* ordered Ni$_2$Ga$_{0.5}$Al$_{0.5}$ in C2/m: r²SCAN Al 3p PDOS per atom integrated over occupied states 2.5, normalized first moment of the occupied Al 3p projected density of states about E$_F$ -4.33 eV
* TiCuSiAs in P4/nmm: r²SCAN As 4s PDOS per atom integrated over occupied states 1.6, normalized first moment of the occupied As 4s projected density of states about E$_F$ -12.08 eV, As 4p PDOS per atom integrated over occupied states 3.9, normalized first moment of the occupied As 4p projected density of states about E$_F$ -4.29 eV
* FeUI6 in C2/m: r²SCAN+U+rVV10 Fe 3d PDOS per atom integrated over occupied states 6.3, barycentre of the filled part of the Fe 3d band referenced to the valence band edge E$_v$ -4.72 eV, U 6d PDOS per atom integrated over occupied states 2.5, U 5f PDOS per atom integrated over occupied states 2.9, barycentre of the filled part of the U 5f band referenced to the valence band edge E$_v$ -0.56 eV, I 5p PDOS per atom integrated over occupied states 5.2
* Gd$_3$NiPdAgIn$_3$ in P$\bar{6}$: r²SCAN In 5p PDOS per atom integrated over occupied states 2.3, normalized first moment of the occupied In 5p projected density of states about E$_F$ -2.39 eV